Calculated properties

MnRuAs [P-62m] (transition: Curie) was studied in DFT (r2SCAN), where its energy of the spin-disordered state relative to the magnetically ordered state equals 114 meV per spin, its local magnetic moment ratio m_disordered/m_ordered equals 99 % and its pressure change on spin disordering equals 0.2 GPa.